Computed values

1. W (space group Im-3m), step along [1-11] on the (110) surface, unreconstructed, one layer high: r²SCAN+rVV10 on rescaled PBEsol geometries (remark: not checked against measurements; not resolved from the numerical error) A in the step energy per length β(w) = β$_0$ + A/w² (w = terrace width) 11 meV Å